Calculated properties

diffusion of the Ru vacancy along the Σ3 (111)[1-10] symmetric tilt grain boundary in CsCl-type RuAl by r²SCAN (remark: not checked against measurements) => segregation energy from the same defect in bulk RuAl (negative if bound) -0.66 eV